First-principles data

rev-vdW-DF2 run on the reaction Si3H8* → SiH3SiH2SiH2* + H* on Si-terminated CoSi2(111) precovered with 1.3 iPr-amd per nm², 1.49 nm² cell, iPr-amd: N,N'-diisopropylacetamidinate (remark: not checked against measurements) finished: reaction energy (each species adsorbed separately) = -0.96 eV
rev-vdW-DF2 run on SiFI3* → SiI3* + F* on Si-terminated HfSi(210) (b < c < a) (remark: not checked against measurements; an adsorbate has partly split) finished: reaction energy (each species adsorbed separately) = -0.57 eV
rev-vdW-DF2 run on SiBrI(a) → SiBr(a) + I(a) on the Si-terminated (110) face of Mo5Si3 (remark: not checked against measurements) finished: reaction energy (each species adsorbed separately) = -0.64 eV
optB88-vdW//rev-vdW-DF2 run on CH2NH2* dissociation to CHNH2* + H* at the (111) surface of platinum (remark: not checked against measurements) finished: reaction energy (each species adsorbed separately) = 0.15 eV
rev-vdW-DF2 run on O*-assisted removal of acac from adsorbed Rh(acac) on Rh(100), leaving Rh* and adsorbed CH3C(O)2CHC(CH3)O, acac: acetylacetonate (remark: this method puts whole depositions too far uphill) finished: reaction energy (each species adsorbed separately) = 0.66 eV
r²SCAN+rVV10 run on (0001) facet of LaF3, ligand transfer F* + SiFCl3 → Cl* + SiF2Cl2, which hands Cl to a top La atom (originally bonded to 9 F), 1.33 nm² cell (remark: not checked against measurements; other bonds change too) finished: reaction energy (from the most strongly bound state found to the separated products) = 0.73 eV
RPBE//rev-vdW-DF2 run on NH2NH* → NH2* + NH* on Ir(100) (remark: not checked against measurements) finished: reaction energy (each species adsorbed separately) = -1.50 eV
r²SCAN+rVV10 run on non-crystalline SiCN hydrogenated to 21 at.% H (cell formula Si46N32C26H28), reaction Si-H + HBr → Si-Br + H2 of one molecule with one Si-H bond, at one 1.49 Å bond picked as typical, with the attacked Si bonded to 1 H, 1 N and 2 C, and the leaving H to 1 Si (remark: this method missed its lab check on reaction energies; the glass is a bond-switching model; this glass's gap and easiest reactions may be those of defects) finished: reaction energy (from the free gas and the empty glass, with the by-product removed to the gas, negative if favourable) = -0.66 eV
RPBE//r²SCAN+rVV10 run on Mo(110) covered by half a monolayer of O in threefold hollows, (2×1) ordered, etch step *Mo + *OH + HCl(g) → *Mo-Cl + H2O(g) (HCl turning OH into H2O; once the site has reacted with 1 HCl), 1.12 nm² cell (remark: not checked against measurements; other bonds change too) finished: reaction energy (from the separated reactants to the separated products, at the best site found) = -0.53 eV
r²SCAN+rVV10 run on Ru(10-10) with a terrace Br density of 1.1 per nm², etch step *RuBr + *Br → RuBr2(g) (the Ru is an adatom, and takes Br from the terrace), 0.92 nm² cell (remark: not checked against measurements; a structure isn't fully relaxed; its electronic state is in doubt; r2SCAN+rVV10's magnetism here may be an artefact) finished: reaction energy (to the adsorbed products, before desorption) = -0.08 eV
rev-vdW-DF2 run on elementary step SiHOC(CH3)(CHC(CH3)(O))(ads) → SiOC(CH3)(CHC(CH3)(O))(ads) + H(ads) on ScSi(010) with Sc/Si termination, indexed with axes c < a < b (remark: not checked against measurements) finished: reaction energy (each species adsorbed separately) = 0.05 eV
HSE06-D3(BJ)//r²SCAN+rVV10 with a CCSD(T) cluster correction run on β-Si3N4(0001) with 6.0 Cl and 6.0 NH per nm², etch step (*N)2(*NH)SiCl + HCl(g) + H2O(g) → (*N)2SiCl2···*NH2 + H2O(g) (HCl adding across the Si-N back bond (to *NH), with H2O as the proton's relay), 1.50 nm² cell (remark: not checked against measurements; the by-product is still bonded) finished: reaction energy (from the separated reactants to the adsorbed products, before desorption) = 1.63 eV, desorption energy of the gaseous product = 0.24 eV
r²SCAN+rVV10 run on amorphous TiO2, reaction Ti-O + CH3OH → Ti-OCH3 + H-O of one molecule with one Ti-O bond, lowest found in a search over such bonds (remark: this method missed its lab check on reaction energies; a learned potential made the glass; the search is unsure in glasses with a metal; the attacked bond doesn't fully break; includes a lasting rearrangement of the glass) finished: reaction energy (from the free gas and the empty glass, negative if favourable) = -0.25 eV
r²SCAN+rVV10//rev-vdW-DF2 run on the reaction MoBr2* + H* → MoBr* + HBr* on Mo/Si-terminated tetragonal MoSi2(110) (remark: this method puts whole depositions too far uphill) finished: reaction energy (each species adsorbed separately) = 1.98 eV
rev-vdW-DF2//r²SCAN+rVV10 run on amorphous InGaZnO4 surface with 6.9 OH groups per square nanometer, reaction O-H* + SnCl4 → O-SnCl3* + HCl (first ligand exchange), 1.16 nm² cell (remark: not checked against measurements; one patch of a glass that a learned potential made; other bonds change too) finished: reaction energy (from the separated reactants to the separated products) = -0.50 eV
r²SCAN+rVV10 run on bare NiO(100) surface, etch step *OH + *OH → *O + H2O(g) (H2O forming from OH and a neighbouring OH; once the site has reacted with 2 HBr), 1.38 nm² cell (remark: not checked against measurements; no Hubbard U; the initial surface may have a lower form) finished: reaction energy (to the adsorbed products, before desorption) = 1.28 eV
optB88-vdW//rev-vdW-DF2 run on SiBrI* → SiBr* + I* on Si-terminated ZrSi2(021) (c < a < b) (remark: not checked against measurements) finished: reaction energy (each species adsorbed separately) = -0.96 eV
RPBE//rev-vdW-DF2 run on the reaction SiF2N(CH3)2* → N(CH3)2* + SiF2* on Si/Ti-terminated C54-TiSi2(131) (axes a < b < c) (remark: not checked against measurements) finished: reaction energy (each species adsorbed separately) = 0.06 eV
optB88-vdW//rev-vdW-DF2 run on the reaction AlH2(N(CH3)2)* → AlH2* + N(CH3)2* on Al-terminated D023-ZrAl3(110) (remark: this method puts whole depositions too far uphill) finished: reaction energy (each species adsorbed separately) = 0.09 eV
r²SCAN+rVV10 run on Ta2O5 (amorphous), reaction Ta-O + HBr → Ta-Br + H-O of one molecule with one Ta-O bond, lowest found in a search over such bonds (remark: this method missed its lab check on reaction energies; a learned potential made the glass; the search is unsure in glasses with a metal; the attacked bond doesn't fully break) finished: reaction energy (from the free gas and the empty glass, negative if favourable) = -0.42 eV
rev-vdW-DF2 run on reaction Hf(CpH)Cl* → HfCl* + CpH* on Hf/N-terminated HfN(100) (remark: this method puts whole depositions too far uphill) finished: reaction energy (each species adsorbed separately) = 1.09 eV
rev-vdW-DF2 run on the reaction SiH3CH3* → SiH2CH3* + H* on Si-terminated MnP-type RhSi(011) (axes b < a < c) precovered with 20.2 Rh per nm², 1.58 nm² cell (remark: not checked against measurements; it may split as it lands) finished: reaction energy (each species adsorbed separately) = -2.09 eV
RPBE//rev-vdW-DF2 run on formation of Mo(NH3)(PF3)3* and PF3* from Mo(NH3)(PF3)4* on the Mo/N-terminated (001) facet of β-phase Mo2N (remark: this method puts whole depositions too far uphill) finished: reaction energy (each species adsorbed separately) = -0.97 eV
rev-vdW-DF2//r²SCAN+rVV10 run on chlorinated monoclinic HfO2(-111), with 9.2 Cl per nm², ligand transfer Cl* + Hacac → acac* + HCl, which hands acac to a top Hf atom (originally bonded to 4 O and 3 Cl), 1.31 nm² cell (remark: not checked against measurements; a far lower form of the product probably exists; includes the strain of a crowded layer) finished: reaction energy (from the separated reactants to the separated products) = 0.32 eV, reaction energy (from the separated reactants to the adsorbed products, before desorption) = -0.03 eV, desorption energy of the gaseous product = 0.35 eV